Simulation summary

Crystal, Space group, System, Functional, Remark, Result
ordered ScSe₀.₂₅S₀.₇₅, Cmmm, nitrogen interstitial, r2SCAN meta-GGA, -, binding energy of an extra nitrogen atom to the host lattice 0.27 eV; ΔV on adding one N atom 17.9 Å3; Δμ_tot of the cell upon incorporation of a single N atom 0.00 μ_B
MgCd2Se2S, Cmc21, interstitial N, r²SCAN+rVV10, -, binding energy of an extra nitrogen atom to the host lattice -2.89 eV; ΔV on adding one N atom 10.2 Å3; Δμ_tot of the cell upon incorporation of a single N atom 1 μ_B
SrMg₈Ga₄, I4/mmm, nitrogen interstitial, r2SCAN meta-GGA, -, binding energy of an extra nitrogen atom to the host lattice 1.89 eV; ΔV on adding one N atom -0.3 Å3; Δμ_tot of the cell upon incorporation of a single N atom 0.00 μ_B
ordered Sn₀.₅Ge₀.₂₅Si₀.₂₅, I4̄2d, nitrogen interstitial, r2SCAN meta-GGA, may include the filling of a band, binding energy of an extra nitrogen atom to the host lattice -1.36 eV
PtO, P4₂/mmc, nitrogen interstitial, DFT (PBEsol), -, binding energy of an extra nitrogen atom to the host lattice -2.94 eV; ΔV on adding one N atom 12.6 Å3; Δμ_tot of the cell upon incorporation of a single N atom 0.00 μ_B
Ta₃AlC, Cmcm, nitrogen interstitial, revTPSS, -, binding energy of an extra nitrogen atom to the host lattice 1.10 eV; ΔV on adding one N atom 5.9 Å3; Δμ_tot of the cell upon incorporation of a single N atom 0.00 μ_B
ordered In₀.₁₂₅Ga₀.₈₇₅Sb, F4̄3m, nitrogen interstitial, r²SCAN+rVV10, -, binding energy of an extra nitrogen atom to the host lattice -2.78 eV; ΔV on adding one N atom 23.3 Å3; Δμ_tot of the cell upon incorporation of a single N atom 0.00 μ_B
HfZr₄N, C2/c, nitrogen interstitial, r2SCAN meta-GGA, -, binding energy of an extra nitrogen atom to the host lattice 4.19 eV; ΔV on adding one N atom 1.9 Å3; Δμ_tot of the cell upon incorporation of a single N atom 0.00 μ_B
ScNi₃As₂, C2/m, nitrogen interstitial, r2SCAN meta-GGA, -, binding energy of an extra nitrogen atom to the host lattice -0.74 eV; ΔV on adding one N atom 10.7 Å3; Δμ_tot of the cell upon incorporation of a single N atom 0.00 μ_B
RbPrB₁₂, Fm3̄m, nitrogen interstitial, r2SCAN meta-GGA, 4f moments left out, binding energy of an extra nitrogen atom to the host lattice -1.31 eV; ΔV on adding one N atom 16.3 Å3; Δμ_tot of the cell upon incorporation of a single N atom 0.00 μ_B
Hf₅TiC₅, C2/m, nitrogen interstitial, r2SCAN meta-GGA, -, binding energy of an extra nitrogen atom to the host lattice 4.88 eV; ΔV on adding one N atom -0.8 Å3; Δμ_tot of the cell upon incorporation of a single N atom 0.00 μ_B
Mo₂AlC MAX phase, P6₃/mmc, nitrogen interstitial, r2SCAN meta-GGA, -, binding energy of an extra nitrogen atom to the host lattice 1.18 eV; ΔV on adding one N atom 4.6 Å3; Δμ_tot of the cell upon incorporation of a single N atom 0.00 μ_B
Y4Si3, I-43d, interstitial N, r2SCAN meta-GGA, -, binding energy of an extra nitrogen atom to the host lattice 1.07 eV; ΔV on adding one N atom 6.9 Å3; Δμ_tot of the cell upon incorporation of a single N atom 0.00 μ_B
Ti₄Ni₂P₃, Amm2, nitrogen interstitial, DFT (PBEsol), -, binding energy of an extra nitrogen atom to the host lattice 0.38 eV; ΔV on adding one N atom 5.6 Å3; Δμ_tot of the cell upon incorporation of a single N atom 0.00 μ_B